Calculated properties

BaLaAlS$_{4}$ (P2$_{1}$/m, #11) | GW (G0W0 from r2SCAN) | computed band gap 3.24 eV
TiRhSn (P6$_{3}$/mmc, #194) | r2SCAN | computed band gap 0.00 eV
CsCuNiF5 (Imma) | r2SCAN+U | computed band gap 2.05 eV
Mo$_{6}$PCl$_{17}$ (Imm2, #44) | r2SCAN+U+rVV10 | computed band gap 0.43 eV
CaZnIn (P63/mmc) | r2SCAN | computed band gap 0.00 eV
NiRhAuSn (F$\bar{4}$3m, #216) | HSE06 | computed band gap 0.00 eV
Ga$_{2}$Al$_{4}$O$_{9}$ (P$\bar{3}$c1, #165) | GW (G0W0 from r2SCAN) | computed band gap 7.83 eV
UHBrCl (R3m, #160) | HSE06 | computed band gap 2.33 eV
Zr$_{2}$TiSe$_{6}$ (C2/m, #12) | HSE06 | computed band gap 0.64 eV
RhPd2Pt (P63/mmc) | r2SCAN | computed band gap 0.00 eV
TaMnNi$_{2}$ (P4/mmm, #123) | r2SCAN | computed band gap 0.00 eV
Cs$_{2}$BeS$_{2}$ (P2$_{1}$/c, #14) | HSE06 | computed band gap 3.85 eV